DFT results

Compound; Symmetry; System; Functional; Remark; Result
SiBr₃N(CH₃)₂* dissociation to SiBr₂N(CH₃)₂* and Br* on C54-phase TiSi₂(131) with mixed Si/Ti termination (indexed with a < b < c); -; -; r2SCAN+rVV10//rev-vdW-DF2; "the same calculation in rev-vdW-DF2 missed its lab check; no saddle was found on the path"; "top of the proposed energy profile, referenced to the adsorbed reactant 0.06 eV; maximum energy along the proposed reaction path, relative to the gas-phase reactant -1.33 eV"
Zn-on-Hf substitutional defect near the amorphous HfO₂/amorphous InGaZn₄O₇ heterointerface; -; within a-HfO₂, 1.1 Å beyond interface 2, first shell of 6 O; TASK; "one site in one model; shallow levels aren't counted"; "stable defect charge at EF − EV = 0, with EV that of a-InGaZn₄O₇ 0.00 e; defect charge state with the Fermi level at the conduction band edge of amorphous InGaZn₄O₇ -2 e"
adsorbate-free Co(0001); -; N atom (bonded to 3 C, and to Co of the surface) of intact adsorbed NEt3, adsorbed at a surface density of 1.19 × 10¹⁴ per cm²; RPBE ΔSCF on r2SCAN+rVV10 geometries; "not checked against measurements; the hole is probably overscreened in this small cell"; core-level N 1s binding-energy shift (relative to N bonded to 3 C in gaseous NEt3, after adding the adsorbate-free surface's work function) 0.31 eV
orthorhombic antipolar Hf₀.₅Zr₀.₅O₂ (space group No. 61, Pbca) containing beryllium on 3.12% of its cation sites and charge-balancing oxygen vacancies on 1.56% of its O sites; -; lattice-matched to the polar phase's (111) plane under +2% biaxial strain, own minimum-energy orientation, cation disorder from a single Zr₁₆Hf₁₅BeO₆₃ SQS; DFT-r2SCAN; not checked against measurements; "shortest lattice parameter of the pseudocubic cell 5.081 Å; pseudocubic lattice parameter bpc, with apc ≤ bpc ≤ cpc 5.131 Å; longest edge of the pseudocubic cell 5.309 Å"
alpha-Bi₂Te₃; -; Bi-site Nb (Nb_Bi); r2SCAN+rVV10 with HSE06 band edges; "a charge may not be stable; this method missed its lab check on levels"; "zero-phonon line (ZPL) for hole capture at q = 0 0.48 eV; reorganization energy for hole capture by the q = 0 defect 0.11 eV; PL FWHM (300 K, hole capture, initial charge 0) 0.17 eV"
initially bare ZrN(100), after adsorbing 4.8 O per nm²; -; reaction O(g) → O(surface), 0.84 nm² cell; rev-vdW-DF2//r2SCAN+rVV10; "not checked against measurements; a rebuilt layer, which a real surface needn't reach"; mean energy of reaction for building up this coverage from zero -7.00 eV
α-cristobalite SiO2(101) with 4.9 single silanols per nm²; -; band of the Si-O stretch of O bonded to Mg and Si (one mode per cell) at the reacting site after the step Mg-O-H* + HfCl4 → Mg-O-HfCl3* + HCl (earlier: MgCp2 binds at O-H and loses Cp as CpH, then H2O replaces the grafted group's Cp with OH, releasing CpH), 1.6 nm² cell; DFT-PBEsol; "not checked against measurements; the product may have lower forms"; infrared band strength per cell for out-of-plane polarisation 140 km/mol
clean InAs(110); -; reaction Si (adatom) + In (top layer) → Si (top layer) + In (adatom) (incorporation of an adatom), 1.57 nm² cell; HSE06-D3(BJ)//r2SCAN+rVV10; not checked against measurements; reaction energy for incorporation (negative = exothermic) -1.04 eV
reaction intermediate for the protolytic cleavage IrF₅I + HI → IrF₄I₂ + HF (gas phase); -; quartet, whose only reacting bonds are the old Ir-F and the new H-F; ωB97X-D3(BJ); -; "Ir-F internuclear distance for the bond broken in going from reactants to products 2.26 Å; bond order (Mayer) of the Ir–F bond broken on going from reactants to products 0.21; H-I internuclear distance for the bond broken in going from reactants to products 2.31 Å; bond order (Mayer) of the H–I bond broken on going from reactants to products 0.21; d(Ir–I) for the bond formed by the reaction 4.07 Å; bond order (Mayer) of the Ir–I bond formed on going from reactants to products 0.00"
antipolar orthorhombic (Pbca) HfO₂ doped with 12.5 cat.% Ce; -; lattice-matched to the polar phase's (001) plane under -2% biaxial strain, own minimum-energy orientation, cation disorder from a single Hf₂₈Ce₄O₆₄ SQS; r2SCAN+rVV10; -; "CN_eff(Ce) 6.8; d_mean(Ce), bond length 2.264 Å; CN_eff(Hf) 6.8; d_mean(Hf), bond length 2.138 Å; CN_eff(O) 3.4; d_mean(O), bond length 2.147 Å"
Rh; Fm3̄m; (7 7 1̄) face, vicinal to (110), no surface reconstruction; DFT-PBEsol; not checked against measurements; surface energy γ 2.86 J/m²
a-InGaO (In:Ga = 3:1); -; "O atom (bonded to 2 In and 2 Ga; 3.68 Å from the defect) at an O vacancy holding two H (charge +2; as one H on metal and a hydroxyl; the missing O was bonded to 2 In and 2 Ga; nearest metals Ga at 1.8 Å, In at 2.4 Å, Ga at 2.4 Å, In at 2.4 Å and Ga at 3.4 Å)"; DFT-r2SCAN; "not checked against measurements; a learned potential made the glass; without the cell's charged background, about 0.2 eV higher per unit of positive charge; with the core hole its sign may differ"; "initial-state O 1s core-level shift (CLS) from the mean O binding energy in the defect-free film 0.62 eV; O 1s binding energy shift without final-state effects, relative to the same atom in the absence of the defect -0.32 eV"
bare wurtzite ZnO(10-10); -; ordered monolayer of the thiol C6H6S (R-SH → RS* + H*, R = phenyl, H* on a surface anion), 2.98 molecules per nm², 1 per cell; BEEF-vdW on rev-vdW-DF2 geometries; "this kind of calculation missed its lab check; such changes were mostly too negative"; work function change upon coating (vacuum level shift, no band bending) -0.59 eV
2H-AlN; -; Al-site Y next to Al-site Zn (Y_Al–Zn_Al), lowest formation energy configuration for each q; DD-r2SCAN; not checked against measurements; "V_rel (q = -1, EF = VBM) 16.4 Å3; relaxation volume (charge state -1, electron reservoir at the CBM) 9.4 Å3; slope of defect formation energy vs. (001) biaxial tensile strain, charge state -1, Fermi level at VBM -503 meV/%; dE_f/dε for uniaxial stress ∥ [100] (ε > 0 in tension, q = -1, EF = E_VBM, min. over orientations) -181 meV/%; formation energy change per unit tensile strain under [100] uniaxial stress, highest value over orientations, q = -1, EF at the valence band maximum -175 meV/%"
NO-covered Si/Ti-terminated Ti₅Si₃(0001); -; surface cell area 1.44 nm²; rev-vdW-DF2; -; "Φ at 2.1 adsorbates per nm² 4.76 eV; average QTAIM (Bader) charge per adsorbate at 2.1 nm⁻² -1.45 e; Φ at 2.8 adsorbates per nm² 5.17 eV; Φ at 3.5 adsorbates per nm² 5.41 eV; average QTAIM (Bader) charge per adsorbate at 3.5 nm⁻² -1.55 e"
β-Si3N4(0001) with 6.0 OH and 6.0 NH per nm²; -; etch step (*N)2(*NH)Si(OH) + HF(g) + NH3(g) → (*N)2(*NH)SiF + H2O(g) + NH3(g) (HF replacing OH, with NH3 as the proton's relay), 1.50 nm² cell; r2SCAN+rVV10; "the saddle covers only a later part of the step; the surface is metastable, as it has a lower form"; ZPE correction to ETS (referenced to the separated reactants) 0.17 eV
amorphous Ga-Zn oxide (Ga:Zn = 5:1); -; Ga atom (bonded to 4 O at 1.84 to 1.89 Å) (the lower in coupling of 2 such), defect-free, quenched sample 7; r2SCAN with semicore states; "such values missed their lab check; a learned potential made the glass"; C_Q(⁷¹Ga) -16.7 MHz
monoclinic HfO₂; -; Hf-site In next to a H interstitial (In_Hf–Hᵢ), charge -1, spin 1/2, about C1 symmetry, nucleus: Hf with 7 O at 2.04 to 2.24 Å, 3.54 Å from the atom with the most spin; PBEsol on HSE06 geometries; "hardly checked against measurements for such a metal; this charge is never the stable one; the orbital term is left out, and may be large; the isotropic part lacks core polarization"; "isotropic hyperfine coupling constant of ¹⁷⁷Hf 12.1 MHz; ¹⁷⁷Hf dipolar HFC A_dip (A∥ = A_iso + 2A_dip) -0.42 MHz"
polar orthorhombic (Pca21) HfO2 with Sc on 6.25% of the cation sites and compensating vacancies on 1.56% of the O sites; -; (111) film at -1% biaxial strain, one quasi-random Hf30Sc2O63 cell, uniform polarization reversal with the polar and spacer layers swapping roles; HSE06 on r2SCAN+rVV10 geometries; -; calculated E_gap (at the transition state) 5.63 eV
SiH(NMe2)3 adsorbed on Ge(100)-(2×1), with one OH and one H on each dimer, and every OH on the same side of the row; -; molecular adsorption, coverage 0.78 nm⁻²; r2SCAN+rVV10; at best metastable, as a reacted form is lower in r2SCAN+rVV10; "q_ads (Bader, net) 0.06 e; vacuum energy level shift on adsorption -0.49 eV"
Mn interstitial in hydrogenated amorphous silicon nitride (a-SiN:H, 20 at.% H); -; lowest-energy site per supercell, averaged over supercells; PBEsol on r2SCAN geometries; "not checked against measurements; the glass is a bond-switching model; the guest binds to a flaw of the glass in some cells; inside a band"; charge-state transition level (3+/2+) referenced to the VBM -0.27 eV
In-Ga-Zn oxide (amorphous, 2:3:1 metal atomic ratio); -; O atom (neighbours Ga at 1.83 Å (which has 4 O), Ga at 1.84 Å (4 O), Zn at 2.35 Å (5 O), In at 2.37 Å (6 O)), sample 1, generated by quenching, no defect introduced, smeared by 1 eV, energy axis anchored to the peak position measured for ZnO; r2SCAN with half a core hole; "not checked against measurements; a learned potential made the glass"; "σ_peak (O K-edge absorption, 1st of 4 peaks) 1.05 Mb; σ_abs at O K-edge peak 2 of 4 1.29 Mb; O K-edge XANES intensity at the top of peak 3 of 4 (as a cross section) 0.97 Mb; O K-edge absorption cross section at the 4th of 4 peaks 0.35 Mb"
Pt atom dissolved interstitially in amorphous Ni₆₀Nb₄₀; -; relaxation started from the biggest holes in the network, averaged over sites; PBEsol on r2SCAN geometries; "the same calculation in r2SCAN missed its lab check; a learned potential made the glass; single hops understate the barrier to diffusion"; minimum single-hop barrier 1.52 eV
baddeleyite (ZrO₂); -; O-site Cl next to a vacancy on the O sublattice (Cl_O–V_O), charge 0, spin 1/2, on the O site with 3 Zr at a mean 2.09 Å and the O site with 3 Zr at a mean 2.09 Å, about C1 symmetry, nucleus: Zr with 7 O at 2.06 to 2.25 Å, 3.36 Å from the atom with the most spin; DD-PBE0 on HSE06 geometries; "hardly checked against measurements for such a metal; much of the isotropic part may be the PAW potential's error; the isotropic part is numerically unsure by about 3 MHz; the orbital term is left out, and may be large; the isotropic part lacks core polarization"; isotropic hyperfine parameter a for zirconium-91 -4.73 MHz